DFT results

Ga5As3Sb2 [I-4m2]
functional: PET-OMAD-S+D3(BJ) (machine-learned potential)
volume: 24.1 Å3/atom

In2Al2PAs3 [P-4m2, no. 115], ε_biax = -1% in the (110) plane
functional: PBEsol
volume: 24.5 Å3/atom

BaCa4Mg [P4/mmm, no. 123]
functional: r²SCAN
volume: 42.8 Å3/atom

SnSi3Ge4 [P3m1, no. 156], 1 GPa
functional: MS-PBEl
volume: 23.0 Å3/atom

MgLa3O [Pm-3m, no. 221]
functional: SevenNet-l3i5 (machine-learned potential)
volume: 26.8 Å3/atom

CuNCO [Cmcm, no. 63]
functional: MACE-MPA-0+D3(BJ) (machine-learned potential)
volume: 12.3 Å3/atom

Sr2NiCuSb2 [P-6m2]
functional: r²SCAN
volume: 25.7 Å3/atom

Sr2Pd2FeRuGe4 [C222, no. 21]
functional: SevenNet-l3i5 (machine-learned potential)
volume: 19.6 Å3/atom

NbNiSn [F-43m]
functional: LDA
volume: 17.0 Å3/atom

B19 MoRh
functional: HSE06
volume: 14.2 Å3/atom

Li2CaSi [F-43m]
functional: LDA
volume: 18.4 Å3/atom

Ga2At3 [I41/amd, no. 141], ε_biax = +0.75% in the (110) plane
functional: HSE06
volume: 38.0 Å3/atom

Al4Si4As3P [Cm]
functional: PBEsol
volume: 21.6 Å3/atom

MgTlO6Cl [P312, no. 149]
functional: revTPSS
volume: 11.2 Å3/atom

Cd3PbS4 [Pm-3m, no. 221]
functional: BLYP
volume: 23.8 Å3/atom

PdAg2I6 [P-31m, no. 162]
functional: vdW-DF3-opt1
volume: 30.8 Å3/atom